First-principles data

crystal	symmetry	system	method	result
caesium hexachloroosmate(IV)	Fm$\bar{3}$m	-	vdW-DF2	DOS within ~0.4 eV of E$_{F}$ 0.467 states/eV per atom; spin polarization near E$_{F}$ -88.22 %; largest atomic spin magnetic moment 1.383 μB
TiTaWAl	F-43m	Sc substituting for Ti, 1 in 8	HSE	DOS within ~0.4 eV of E$_{F}$ 0.287 states/eV per atom
Ni$_{4}$PtFe$_{3}$	R$\bar{3}$m	-	r²SCAN	DOS within ~0.4 eV of E$_{F}$ 0.774 states/eV per atom; spin polarization near E$_{F}$ -66.42 %; largest atomic spin magnetic moment 3.059 μB
PtMg$_{11}$Sr	P$\bar{1}$	neutral platinum-on-magnesium antisite defect ($\mathrm{Pt_{Mg}}$) (next to 8 Mg and 2 Pt), 26-atom supercell	HISS	DOS within ~0.4 eV of E$_{F}$ 0.410 states/eV per atom
RhNiZn2	Fm-3m	neutral Zn vacancy, 32-atom cell	r²SCAN	DOS within ~0.4 eV of E$_{F}$ 0.516 states/eV per atom
Ga$_{4}$Zr$_{8}$CN$_{3}$	P$\bar{3}$m1	neutral missing zirconium atom ($\mathrm{V_{Zr}}$) (site 3 of 4), 48-atom supercell	r2SCAN+SOC	DOS within ~0.4 eV of E$_{F}$ 0.350 states/eV per atom
Ni$_{7}$Nb	P$\bar{6}$m2	aluminum incorporated on the nickel sublattice ($\mathrm{Al_{Ni}}$) (site 3 of 3), 1/21 substitution	r²SCAN	DOS within ~0.4 eV of E$_{F}$ 1.073 states/eV per atom
CoBa$_{3}$C$_{4}$	P$\bar{1}$	-	HSE12	DOS within ~0.4 eV of E$_{F}$ 0.257 states/eV per atom
Ag$_{5}$La	F$\bar{4}$3m	neutral nitrogen in an interstitial position ($\mathrm{N_{i}}$), 24-atom supercell	GGA-PBEsol	DOS within ~0.4 eV of E$_{F}$ 0.448 states/eV per atom
PtPd$_{7}$Ge$_{4}$Si$_{4}$	Fmm2	middle dopant pair	r²SCAN	DOS within ~0.4 eV of E$_{F}$ 0.247 states/eV per atom; pair interaction energy (negative = attractive) 0.010 eV
Ag$_{2}$AuS$_{2}$	I4/mmm	nitrogen incorporated on the sulfur sublattice ($\mathrm{N_{S}}$), 1/10 substitution	HISS	DOS within ~0.4 eV of E$_{F}$ 0.210 states/eV per atom
Al$_{4}$In$_{2}$N$_{3}$P$_{3}$	P1	neutral missing aluminum atom ($\mathrm{V_{Al}}$) (site 1 of 4), 24-atom supercell	HSE	DOS within ~0.4 eV of E$_{F}$ 0.103 states/eV per atom
Ga$_{5}$AlPd$_{2}$Ni$_{8}$	I4/mmm	-	GGA-PBEsol	DOS within ~0.4 eV of E$_{F}$ 0.426 states/eV per atom; excess enthalpy over a mechanical mixture of P4/mmm Ni$_{4}$PdAl$_{3}$ and P4/mmm Ni$_{4}$PdGa$_{3}$ -2.254 meV per atom
CeNiB4	I4/mmm	-	r2SCAN+rVV10	DOS within ~0.4 eV of E$_{F}$ 0.823 states/eV per atom
Sc2IrInO8	Cmmm	neutral In-on-Sc antisite, 24-atom cell	HSE	DOS within ~0.4 eV of E$_{F}$ 0.098 states/eV per atom
Ga$_{3}$Pt$_{3}$Y	R$\bar{3}$	strontium incorporated on the yttrium sublattice ($\mathrm{Sr_{Y}}$), 1/4 substitution	GGA-PBEsol	DOS within ~0.4 eV of E$_{F}$ 0.255 states/eV per atom